DFT results

According to PBE, ordered Si$_{0.125}$Ge$_{0.875}$ in P$\bar{4}$3m has an energy of mixing from Si and Ge in the Fd-3m structure of 9.818 meV/atom.